Computed values

With PBEsol, we obtain for Mg2PbZnS4 in P3m1 (on the lattice of Mg2HgZnS4) (remark: doubtful) a hole effective mass m_h* harmonically averaged over directions of 1.207 m_0.
With PET-MAD-S 1.6+D3(BJ) (machine-learned potential), we obtain for monoclinic KrF3 in P21/c (remark: doubtful: it relaxed to a cell whose proportions differ from the given one's by over 8%; without LO-TO splitting) an ω_max(Γ) of 608 cm^-1.